Simulation summary

crystal	symmetry	case	theory	result
Ga2SiTe	P3m1	+2% biaxial strain in the (0001) plane, other dimensions held	PET-OMat-S+D3(BJ) (machine-learned potential)	strain energy 8.219 meV/atom; average of the two in-plane principal stresses (tension taken as positive) 2.480 GPa
GePb5Si2	Cm	-	revPBE+D3(BJ)	D(E) averaged from about 0.2 eV below to about 0.2 eV above E_F 0.166 states/eV per atom